Relaxed structures from a DFT study of the reaction BCl2* + H* → BCl* + HCl(g) (elimination from an adsorbed fragment; the group's Cl leaves with the other site's H, and its B atom bonds to that site) at the two atoms of one dimer (Ge-BCl2 and Ge-H) on otherwise H-covered Ge(001)-2×1

They can include metastable forms and reference structures, such as a clean host or a free molecule. Learned potentials proposed many of the starting structures, and made any amorphous part.

A slab (BCl2Ge112H47), relaxed in r2SCAN+rVV10 with the first 64 atoms held:
162
Lattice="16.001 0 0 0 16.001 0 0 0 25" pbc="T T F"
H 2 0.829 6
H 6 0.829 6
H 10.001 0.829 6
H 14.001 0.829 6
H 2 3.171 6
H 6 3.171 6
H 10.001 3.171 6
H 14.001 3.171 6
H 2 4.829 6
H 6 4.829 6
H 10.001 4.829 6
H 14.001 4.829 6
H 2 7.171 6
H 6 7.171 6
H 10.001 7.171 6
H 14.001 7.171 6
H 2 8.83 6
H 6 8.83 6
H 10.001 8.83 6
H 14.001 8.83 6
H 2 11.172 6
H 6 11.172 6
H 10.001 11.172 6
H 14.001 11.172 6
H 2 12.83 6
H 6 12.83 6
H 10.001 12.83 6
H 14.001 12.83 6
H 2 15.172 6
H 6 15.172 6
H 10.001 15.172 6
H 14.001 15.172 6
Ge 2 2 7
Ge 6 2 7
Ge 10.001 2 7
Ge 14.001 2 7
Ge 2 6 7
Ge 6 6 7
Ge 10.001 6 7
Ge 14.001 6 7
Ge 2 10.001 7
Ge 6 10.001 7
Ge 10.001 10.001 7
Ge 14.001 10.001 7
Ge 2 14.001 7
Ge 6 14.001 7
Ge 10.001 14.001 7
Ge 14.001 14.001 7
Ge 0 2 8.414
Ge 4 2 8.414
Ge 8.001 2 8.414
Ge 12.001 2 8.414
Ge 0 6 8.414
Ge 4 6 8.414
Ge 8.001 6 8.414
Ge 12.001 6 8.414
Ge 0 10.001 8.414
Ge 4 10.001 8.414
Ge 8.001 10.001 8.414
Ge 12.001 10.001 8.414
Ge 0 14.001 8.414
Ge 4 14.001 8.414
Ge 8.001 14.001 8.414
Ge 12.001 14.001 8.414
Ge 4.031 0 9.823
Ge 7.969 0 9.823
Ge 12.032 0 9.823
Ge 15.969 0 9.823
Ge 4.03 4 9.822
Ge 7.968 4 9.822
Ge 12.033 3.999 9.821
Ge 15.97 4.001 9.823
Ge 4.03 8.001 9.822
Ge 7.969 8.001 9.823
Ge 12.032 8.001 9.822
Ge 15.97 8.001 9.823
Ge 4.032 12 9.823
Ge 7.968 12.001 9.823
Ge 12.033 12.001 9.821
Ge 15.971 12.001 9.822
Ge 2 0.001 11.15
Ge 10.001 0 11.15
Ge 10.001 3.998 11.145
Ge 10.001 7.999 11.148
Ge 2.001 12.001 11.15
Ge 10.001 12.004 11.147
Ge 2 4.001 11.151
Ge 2 8 11.151
Ge 6 0 11.32
Ge 14 0.001 11.321
Ge 5.998 4 11.32
Ge 14 4 11.319
Ge 5.999 7.999 11.32
Ge 14 8 11.32
Ge 6.001 11.999 11.323
Ge 14.001 12.003 11.318
Ge 2 2.001 12.513
Ge 9.999 2.001 12.512
Ge 2.002 6.001 12.516
Ge 10.001 5.997 12.507
Ge 2.001 10.001 12.513
Ge 10.009 10.002 12.509
Ge 2 14.002 12.513
Ge 10.001 14.001 12.512
Ge 5.999 2 12.783
Ge 13.999 2.001 12.784
Ge 5.995 6 12.781
Ge 13.999 5.999 12.782
Ge 5.998 9.996 12.787
Ge 14.002 10.004 12.779
Ge 5.999 14.001 12.783
Ge 14 14.001 12.783
Ge 0.117 2.001 14.073
Ge 3.882 2.001 14.073
Ge 8.117 2.001 14.072
Ge 11.881 2.002 14.073
Ge 0.115 5.999 14.07
Ge 3.882 6.003 14.081
Ge 8.116 5.997 14.057
Ge 11.88 6 14.07
Ge 0.116 10.003 14.07
Ge 3.88 10 14.077
Ge 8.126 10.001 14.067
Ge 11.886 10.009 14.071
Ge 0.117 14.002 14.072
Ge 3.882 14.001 14.073
Ge 8.118 13.998 14.07
Ge 11.882 14.001 14.074
Ge 0.752 0.001 15.333
Ge 3.247 0.001 15.333
Ge 8.751 -0.002 15.332
Ge 11.246 0.001 15.333
Ge 0.752 4.001 15.334
Ge 3.247 4.001 15.337
Ge 8.747 4.004 15.331
Ge 11.242 4.002 15.333
Ge 0.743 8.001 15.328
Ge 3.236 8.003 15.338
Ge 8.757 7.981 15.332
Ge 11.253 8.007 15.325
Ge 0.751 12.002 15.333
Ge 3.247 12.002 15.335
Ge 8.751 12 15.337
Ge 11.246 12.003 15.339
H 0.215 -0.001 16.775
H 3.783 0 16.775
H 11.782 0.002 16.776
H 0.214 4.001 16.775
H 3.783 4 16.779
H 8.212 4.006 16.773
H 11.778 4.004 16.775
H 0.205 8.002 16.769
H 3.747 8.013 16.787
H 11.775 8.004 16.773
H 0.214 12 16.774
H 3.782 12.003 16.777
H 8.208 12.013 16.775
H 11.785 12 16.78
H 8.215 15.999 16.774
B 7.978 8.056 17.221
Cl 6.59 7.079 17.639
Cl 8.66 9.132 18.417

A slab (BClGe112H48), relaxed in r2SCAN+rVV10 with the first 64 atoms held:
162
Lattice="16.001 0 0 0 16.001 0 0 0 25" pbc="T T F"
H 2 0.829 6
H 6 0.829 6
H 10.001 0.829 6
H 14.001 0.829 6
H 2 3.171 6
H 6 3.171 6
H 10.001 3.171 6
H 14.001 3.171 6
H 2 4.829 6
H 6 4.829 6
H 10.001 4.829 6
H 14.001 4.829 6
H 2 7.171 6
H 6 7.171 6
H 10.001 7.171 6
H 14.001 7.171 6
H 2 8.83 6
H 6 8.83 6
H 10.001 8.83 6
H 14.001 8.83 6
H 2 11.172 6
H 6 11.172 6
H 10.001 11.172 6
H 14.001 11.172 6
H 2 12.83 6
H 6 12.83 6
H 10.001 12.83 6
H 14.001 12.83 6
H 2 15.172 6
H 6 15.172 6
H 10.001 15.172 6
H 14.001 15.172 6
Ge 2 2 7
Ge 6 2 7
Ge 10.001 2 7
Ge 14.001 2 7
Ge 2 6 7
Ge 6 6 7
Ge 10.001 6 7
Ge 14.001 6 7
Ge 2 10.001 7
Ge 6 10.001 7
Ge 10.001 10.001 7
Ge 14.001 10.001 7
Ge 2 14.001 7
Ge 6 14.001 7
Ge 10.001 14.001 7
Ge 14.001 14.001 7
Ge 0 2 8.414
Ge 4 2 8.414
Ge 8.001 2 8.414
Ge 12.001 2 8.414
Ge 0 6 8.414
Ge 4 6 8.414
Ge 8.001 6 8.414
Ge 12.001 6 8.414
Ge 0 10.001 8.414
Ge 4 10.001 8.414
Ge 8.001 10.001 8.414
Ge 12.001 10.001 8.414
Ge 0 14.001 8.414
Ge 4 14.001 8.414
Ge 8.001 14.001 8.414
Ge 12.001 14.001 8.414
Ge 4.032 0 9.823
Ge 7.968 0 9.822
Ge 12.033 0 9.823
Ge 15.969 0 9.823
Ge 4.028 3.997 9.817
Ge 7.978 4.004 9.83
Ge 12.023 4.004 9.83
Ge 15.973 3.997 9.817
Ge 4.03 8 9.82
Ge 7.962 8 9.82
Ge 12.039 8 9.82
Ge 15.971 8.001 9.82
Ge 4.027 12.004 9.816
Ge 7.978 11.997 9.83
Ge 12.024 11.997 9.83
Ge 15.975 12.004 9.816
Ge 2 0 11.148
Ge 10.001 -0.001 11.148
Ge 2 3.999 11.147
Ge 2 8 11.148
Ge 10.001 8 11.134
Ge 2 12.002 11.148
Ge 10 4.028 11.187
Ge 10.001 11.976 11.185
Ge 6.001 0 11.322
Ge 14.001 0 11.322
Ge 5.994 3.991 11.306
Ge 14.006 3.991 11.306
Ge 5.994 7.999 11.319
Ge 14.008 7.999 11.319
Ge 5.994 12.013 11.305
Ge 14.007 12.012 11.305
Ge 2 2 12.511
Ge 10.001 2.001 12.514
Ge 2 5.999 12.509
Ge 2 10.001 12.509
Ge 2 14.002 12.511
Ge 10 14 12.517
Ge 10.001 6.054 12.558
Ge 10.001 9.95 12.552
Ge 6.001 2.001 12.782
Ge 14 2.001 12.782
Ge 5.987 5.983 12.761
Ge 14.014 5.982 12.761
Ge 5.98 10.019 12.756
Ge 14.021 10.019 12.756
Ge 6.002 14.001 12.783
Ge 14 14.001 12.783
Ge 0.118 2 14.07
Ge 3.883 2 14.07
Ge 8.12 2.001 14.074
Ge 11.882 2 14.074
Ge 0.118 5.998 14.066
Ge 3.882 5.997 14.065
Ge 8.081 6.01 14.07
Ge 11.921 6.01 14.07
Ge 0.12 10.003 14.068
Ge 3.881 10.003 14.069
Ge 8.078 9.995 14.058
Ge 11.923 9.996 14.058
Ge 0.118 14.001 14.07
Ge 3.882 14.001 14.071
Ge 8.119 13.997 14.077
Ge 11.882 13.997 14.077
Ge 0.752 0 15.331
Ge 3.248 0 15.331
Ge 8.753 0 15.337
Ge 11.249 -0.001 15.337
Ge 0.753 4 15.331
Ge 3.248 4.001 15.33
Ge 8.75 4.01 15.325
Ge 11.252 4.01 15.326
Ge 0.751 8 15.325
Ge 3.25 7.999 15.325
Ge 0.752 12.002 15.331
Ge 3.247 12.001 15.332
Ge 8.751 11.986 15.327
Ge 11.251 11.986 15.327
Ge 8.207 7.997 15.482
Ge 11.795 7.997 15.482
H 7.011 8.039 16.449
H 12.991 8.039 16.449
B 10.001 8.226 16.444
H 0.217 -0.001 16.773
H 3.783 0.001 16.773
H 8.218 0.001 16.78
H 11.784 0.001 16.779
H 0.217 4.001 16.773
H 3.784 4.003 16.772
H 8.222 4.005 16.771
H 11.779 4.005 16.772
H 0.216 7.999 16.767
H 3.784 8 16.767
H 0.215 11.999 16.772
H 3.784 12 16.774
H 8.224 11.983 16.773
H 11.778 11.985 16.773
Cl 10 8.867 18.074

A slab (BClGe112H46), relaxed in r2SCAN+rVV10 with the first 64 atoms held:
160
Lattice="16.001 0 0 0 16.001 0 0 0 25" pbc="T T F"
H 2 0.829 6
H 6 0.829 6
H 10.001 0.829 6
H 14.001 0.829 6
H 2 3.171 6
H 6 3.171 6
H 10.001 3.171 6
H 14.001 3.171 6
H 2 4.829 6
H 6 4.829 6
H 10.001 4.829 6
H 14.001 4.829 6
H 2 7.171 6
H 6 7.171 6
H 10.001 7.171 6
H 14.001 7.171 6
H 2 8.83 6
H 6 8.83 6
H 10.001 8.83 6
H 14.001 8.83 6
H 2 11.172 6
H 6 11.172 6
H 10.001 11.172 6
H 14.001 11.172 6
H 2 12.83 6
H 6 12.83 6
H 10.001 12.83 6
H 14.001 12.83 6
H 2 15.172 6
H 6 15.172 6
H 10.001 15.172 6
H 14.001 15.172 6
Ge 2 2 7
Ge 6 2 7
Ge 10.001 2 7
Ge 14.001 2 7
Ge 2 6 7
Ge 6 6 7
Ge 10.001 6 7
Ge 14.001 6 7
Ge 2 10.001 7
Ge 6 10.001 7
Ge 10.001 10.001 7
Ge 14.001 10.001 7
Ge 2 14.001 7
Ge 6 14.001 7
Ge 10.001 14.001 7
Ge 14.001 14.001 7
Ge 0 2 8.414
Ge 4 2 8.414
Ge 8.001 2 8.414
Ge 12.001 2 8.414
Ge 0 6 8.414
Ge 4 6 8.414
Ge 8.001 6 8.414
Ge 12.001 6 8.414
Ge 0 10.001 8.414
Ge 4 10.001 8.414
Ge 8.001 10.001 8.414
Ge 12.001 10.001 8.414
Ge 0 14.001 8.414
Ge 4 14.001 8.414
Ge 8.001 14.001 8.414
Ge 12.001 14.001 8.414
Ge 4.031 0.001 9.822
Ge 7.969 0.001 9.821
Ge 12.033 0.001 9.821
Ge 15.97 0.001 9.822
Ge 4.031 4.001 9.822
Ge 7.966 3.999 9.817
Ge 12.035 3.998 9.817
Ge 15.97 4.001 9.822
Ge 4.032 8 9.824
Ge 7.968 8.002 9.825
Ge 12.033 8.002 9.825
Ge 15.969 8.001 9.824
Ge 4.029 12.002 9.819
Ge 7.974 11.998 9.826
Ge 12.027 11.998 9.827
Ge 15.972 12.002 9.819
Ge 2 0.001 11.148
Ge 10.001 -0.001 11.146
Ge 2 4.002 11.149
Ge 10.001 3.998 11.131
Ge 2 8.002 11.15
Ge 2 12.003 11.149
Ge 10.001 8.008 11.156
Ge 10.001 11.979 11.17
Ge 6 0.003 11.319
Ge 14.002 0.003 11.319
Ge 6.001 4.002 11.319
Ge 14 4.002 11.319
Ge 6.001 8.004 11.326
Ge 14.001 8.004 11.326
Ge 5.999 12.009 11.313
Ge 14.002 12.009 11.313
Ge 2 2.002 12.511
Ge 10.001 2.004 12.503
Ge 2 6.001 12.513
Ge 10.001 6.001 12.496
Ge 2 10.003 12.511
Ge 2 14.003 12.512
Ge 10.001 13.998 12.503
Ge 10 9.972 12.57
Ge 6.001 2.003 12.782
Ge 14.001 2.003 12.782
Ge 6.005 5.999 12.786
Ge 13.996 5.999 12.785
Ge 5.992 10.015 12.776
Ge 14.009 10.014 12.776
Ge 6.001 14.005 12.779
Ge 14 14.005 12.78
Ge 0.118 2.002 14.071
Ge 3.882 2.002 14.071
Ge 8.121 2.001 14.067
Ge 11.88 2.001 14.067
Ge 0.117 6.001 14.073
Ge 3.884 6.001 14.073
Ge 8.138 5.992 14.069
Ge 11.863 5.992 14.068
Ge 0.12 10.005 14.071
Ge 3.881 10.005 14.07
Ge 8.087 10.003 14.108
Ge 11.914 10.003 14.109
Ge 0.117 14.003 14.07
Ge 3.883 14.003 14.07
Ge 8.121 14.002 14.062
Ge 11.88 14.002 14.062
Ge 0.752 0.001 15.331
Ge 3.248 0.001 15.331
Ge 8.753 0 15.325
Ge 11.248 -0.001 15.325
Ge 0.752 4.001 15.333
Ge 3.248 4.001 15.333
Ge 8.754 3.994 15.339
Ge 11.247 3.994 15.339
Ge 0.751 8.003 15.331
Ge 3.249 8.003 15.331
Ge 0.753 12.004 15.333
Ge 3.248 12.004 15.333
Ge 8.751 12.016 15.343
Ge 11.249 12.016 15.344
Ge 8.43 7.977 15.451
Ge 11.571 7.977 15.451
B 10.001 8.412 16.619
H 0.217 0.001 16.773
H 3.783 0.002 16.773
H 8.216 0 16.767
H 11.785 0.001 16.767
H 0.217 4 16.775
H 3.784 4.001 16.775
H 8.209 4.004 16.777
H 11.793 4.005 16.777
H 0.217 8.005 16.774
H 3.783 8.005 16.773
H 0.215 12.003 16.774
H 3.785 12.004 16.774
H 8.215 12.054 16.782
H 11.785 12.056 16.783
Cl 10 9.558 17.931

A slab (BCl2Ge112H49), relaxed in r2SCAN+rVV10 with the first 64 atoms held:
164
Lattice="16.001 0 0 0 16.001 0 0 0 25" pbc="T T F"
H 2 0.829 6
H 6 0.829 6
H 10.001 0.829 6
H 14.001 0.829 6
H 2 3.171 6
H 6 3.171 6
H 10.001 3.171 6
H 14.001 3.171 6
H 2 4.829 6
H 6 4.829 6
H 10.001 4.829 6
H 14.001 4.829 6
H 2 7.171 6
H 6 7.171 6
H 10.001 7.171 6
H 14.001 7.171 6
H 2 8.83 6
H 6 8.83 6
H 10.001 8.83 6
H 14.001 8.83 6
H 2 11.172 6
H 6 11.172 6
H 10.001 11.172 6
H 14.001 11.172 6
H 2 12.83 6
H 6 12.83 6
H 10.001 12.83 6
H 14.001 12.83 6
H 2 15.172 6
H 6 15.172 6
H 10.001 15.172 6
H 14.001 15.172 6
Ge 2 2 7
Ge 6 2 7
Ge 10.001 2 7
Ge 14.001 2 7
Ge 2 6 7
Ge 6 6 7
Ge 10.001 6 7
Ge 14.001 6 7
Ge 2 10.001 7
Ge 6 10.001 7
Ge 10.001 10.001 7
Ge 14.001 10.001 7
Ge 2 14.001 7
Ge 6 14.001 7
Ge 10.001 14.001 7
Ge 14.001 14.001 7
Ge 0 2 8.414
Ge 4 2 8.414
Ge 8.001 2 8.414
Ge 12.001 2 8.414
Ge 0 6 8.414
Ge 4 6 8.414
Ge 8.001 6 8.414
Ge 12.001 6 8.414
Ge 0 10.001 8.414
Ge 4 10.001 8.414
Ge 8.001 10.001 8.414
Ge 12.001 10.001 8.414
Ge 0 14.001 8.414
Ge 4 14.001 8.414
Ge 8.001 14.001 8.414
Ge 12.001 14.001 8.414
Ge 4.032 -0.001 9.821
Ge 7.969 0 9.821
Ge 12.034 0 9.823
Ge 15.969 0 9.823
Ge 4.026 3.998 9.817
Ge 7.978 4.005 9.831
Ge 12.024 4.005 9.832
Ge 15.974 3.998 9.818
Ge 4.027 8 9.821
Ge 7.962 8 9.82
Ge 12.041 8 9.822
Ge 15.972 8 9.821
Ge 4.026 12.004 9.815
Ge 7.975 11.998 9.827
Ge 12.024 11.997 9.829
Ge 15.976 12.004 9.815
Ge 10.001 0.001 11.146
Ge 10.001 7.998 11.134
Ge 2 12.001 11.148
Ge 2.001 15.999 11.146
Ge 1.999 4 11.151
Ge 10.001 4.029 11.188
Ge 1.998 7.996 11.152
Ge 9.998 11.981 11.179
Ge 6.001 -0.001 11.319
Ge 14.001 0.002 11.324
Ge 5.994 3.991 11.305
Ge 14.008 3.991 11.31
Ge 5.993 8 11.317
Ge 14.009 7.996 11.322
Ge 5.993 12.013 11.304
Ge 14.009 12.014 11.303
Ge 2.002 1.997 12.508
Ge 10.001 2.002 12.514
Ge 1.993 5.997 12.52
Ge 2 10 12.508
Ge 9.991 9.954 12.542
Ge 2 14.001 12.511
Ge 10 14.002 12.515
Ge 10.003 6.054 12.562
Ge 6.001 1.998 12.777
Ge 14.002 2.001 12.786
Ge 5.984 5.984 12.758
Ge 14.023 5.98 12.771
Ge 5.979 10.019 12.755
Ge 14.027 10.02 12.752
Ge 6 14.001 12.781
Ge 14.001 14.002 12.783
Ge 11.919 10.017 14.035
Ge 0.123 2 14.069
Ge 3.886 1.997 14.065
Ge 8.117 2 14.07
Ge 11.88 2.004 14.075
Ge 0.118 5.992 14.093
Ge 3.883 5.997 14.067
Ge 8.076 6.008 14.065
Ge 11.926 5.996 14.075
Ge 0.122 10.002 14.069
Ge 3.88 10.002 14.067
Ge 8.076 9.996 14.058
Ge 0.119 14.001 14.072
Ge 3.882 14 14.07
Ge 8.118 14 14.074
Ge 11.881 14.003 14.074
Ge 0.754 0 15.331
Ge 3.25 0 15.33
Ge 8.751 0 15.336
Ge 11.247 0.002 15.337
Ge 0.766 3.988 15.342
Ge 3.258 3.995 15.327
Ge 8.741 4.01 15.321
Ge 11.24 4.005 15.337
Ge 0.754 8.004 15.335
Ge 3.252 8 15.327
Ge 0.753 12.001 15.332
Ge 3.248 12.001 15.331
Ge 8.747 11.989 15.324
Ge 11.247 11.993 15.323
Ge 11.763 8.018 15.442
Ge 8.195 7.995 15.48
H 6.995 8.031 16.443
H 12.97 8.114 16.417
B 9.988 8.173 16.452
H 0.219 0 16.773
H 3.787 0.001 16.771
H 8.215 0 16.777
H 11.781 0.001 16.779
H 0.257 3.955 16.788
H 3.802 3.995 16.766
H 8.209 4.007 16.765
H 11.751 3.994 16.784
H 0.226 8.025 16.778
H 3.789 8.004 16.768
H 0.216 11.997 16.773
H 3.787 11.999 16.772
H 8.223 11.986 16.771
H 11.78 11.979 16.766
H 13.589 6.818 17.327
Cl 14.099 5.768 17.886
Cl 10.011 8.644 18.135

A slab (BCl2Ge112H47), relaxed in r2SCAN+rVV10 with the first 64 atoms held:
162
Lattice="16.001 0 0 0 16.001 0 0 0 25" pbc="T T F"
H 2 0.829 6
H 6 0.829 6
H 10.001 0.829 6
H 14.001 0.829 6
H 2 3.171 6
H 6 3.171 6
H 10.001 3.171 6
H 14.001 3.171 6
H 2 4.829 6
H 6 4.829 6
H 10.001 4.829 6
H 14.001 4.829 6
H 2 7.171 6
H 6 7.171 6
H 10.001 7.171 6
H 14.001 7.171 6
H 2 8.83 6
H 6 8.83 6
H 10.001 8.83 6
H 14.001 8.83 6
H 2 11.172 6
H 6 11.172 6
H 10.001 11.172 6
H 14.001 11.172 6
H 2 12.83 6
H 6 12.83 6
H 10.001 12.83 6
H 14.001 12.83 6
H 2 15.172 6
H 6 15.172 6
H 10.001 15.172 6
H 14.001 15.172 6
Ge 2 2 7
Ge 6 2 7
Ge 10.001 2 7
Ge 14.001 2 7
Ge 2 6 7
Ge 6 6 7
Ge 10.001 6 7
Ge 14.001 6 7
Ge 2 10.001 7
Ge 6 10.001 7
Ge 10.001 10.001 7
Ge 14.001 10.001 7
Ge 2 14.001 7
Ge 6 14.001 7
Ge 10.001 14.001 7
Ge 14.001 14.001 7
Ge 0 2 8.414
Ge 4 2 8.414
Ge 8.001 2 8.414
Ge 12.001 2 8.414
Ge 0 6 8.414
Ge 4 6 8.414
Ge 8.001 6 8.414
Ge 12.001 6 8.414
Ge 0 10.001 8.414
Ge 4 10.001 8.414
Ge 8.001 10.001 8.414
Ge 12.001 10.001 8.414
Ge 0 14.001 8.414
Ge 4 14.001 8.414
Ge 8.001 14.001 8.414
Ge 12.001 14.001 8.414
Ge 4.03 0 9.822
Ge 7.968 0 9.821
Ge 12.034 0 9.822
Ge 15.97 0.001 9.822
Ge 4.027 4.001 9.823
Ge 7.964 3.998 9.815
Ge 12.037 3.999 9.819
Ge 15.969 4.001 9.824
Ge 4.029 8 9.824
Ge 7.968 8.002 9.824
Ge 12.036 8.001 9.826
Ge 15.969 8 9.825
Ge 4.03 12.002 9.818
Ge 7.975 11.998 9.825
Ge 12.03 11.998 9.826
Ge 15.974 12.002 9.818
Ge 1.999 0.003 11.149
Ge 9.998 3.993 11.129
Ge 2.002 12.005 11.148
Ge 10.001 15.999 11.145
Ge 1.997 4.005 11.153
Ge 1.999 8 11.153
Ge 10.002 8.005 11.153
Ge 10.002 11.982 11.168
Ge 5.999 0.002 11.317
Ge 14.002 0.005 11.321
Ge 5.999 3.999 11.316
Ge 14.001 4.005 11.325
Ge 6 8.003 11.322
Ge 14.002 8 11.33
Ge 6.001 12.011 11.311
Ge 14.005 12.011 11.313
Ge 1.998 2.003 12.513
Ge 9.999 2.001 12.503
Ge 1.989 6.002 12.523
Ge 10 5.996 12.49
Ge 2.004 10.005 12.508
Ge 2.001 14.004 12.512
Ge 10.002 13.999 12.505
Ge 10.008 9.973 12.562
Ge 5.997 2 12.779
Ge 14.001 2.005 12.786
Ge 5.996 5.999 12.779
Ge 13.998 6 12.8
Ge 5.993 10.014 12.77
Ge 14.02 10.015 12.774
Ge 6.001 14.005 12.779
Ge 14.003 14.006 12.781
Ge 0.119 2.006 14.076
Ge 3.882 2.003 14.07
Ge 8.117 1.995 14.062
Ge 11.877 2.004 14.067
Ge 0.114 6.006 14.1
Ge 3.881 6 14.071
Ge 8.13 5.974 14.056
Ge 11.854 5.987 14.067
Ge 0.129 10.005 14.071
Ge 3.885 10.007 14.068
Ge 8.093 10.008 14.096
Ge 11.921 10.015 14.098
Ge 0.12 14.005 14.072
Ge 3.884 14.004 14.07
Ge 8.121 14.001 14.063
Ge 11.882 14.006 14.064
Ge 0.753 0.004 15.333
Ge 3.249 0.003 15.331
Ge 11.247 0.003 15.326
Ge 0.756 4 15.347
Ge 3.251 4.001 15.334
Ge 8.748 3.985 15.336
Ge 11.237 3.992 15.345
Ge 0.764 8.014 15.343
Ge 3.259 8.006 15.327
Ge 0.756 12.006 15.332
Ge 3.251 12.005 15.332
Ge 8.754 12.015 15.343
Ge 11.252 12.019 15.344
Ge 8.752 15.999 15.326
Ge 8.459 7.968 15.416
Ge 11.55 7.989 15.425
B 9.991 8.401 16.627
H 0.219 0 16.775
H 3.786 0.003 16.773
H 8.213 0 16.766
H 11.783 0.003 16.768
H 0.236 3.978 16.793
H 3.795 4 16.773
H 8.191 4.003 16.77
H 11.765 3.992 16.785
H 0.255 8.046 16.79
H 3.801 8.01 16.766
H 0.22 12.002 16.774
H 3.79 12.004 16.772
H 8.217 12.043 16.782
H 11.788 12.049 16.783
H 13.033 6.923 17.065
Cl 13.937 6.127 17.573
Cl 10.002 9.523 17.954
